First-principles data

According to DD-RSH-CAM, the Ta interstitial in indium aluminum nitride InAl7N8 (Cm) (ordered alloy) (remark: this charge state isn't settled) has a r_min(Ta–N), charge state q = -1 of 2.12 Å. At the HSE06 level, interstitial Ta in YAl3N4 (Cm) (an ordered alloy) (remark: the guest may have taken a host atom's site; this charge state isn't settled) shows a r_min(Ta–N), charge state q = +5 of 1.88 Å, a r_min(Ta–N), charge state q = +4 of 1.92 Å and a r_min(Ta–N), charge state q = +3 of 1.93 Å. At the r2SCAN level, the Ta interstitial in BN (F-43m) (remark: the guest may have taken a host atom's site) shows a r_min(Ta–N), charge state q = +5 of 1.84 Å and a r_min(Ta–N), charge state q = +4 of 1.84 Å.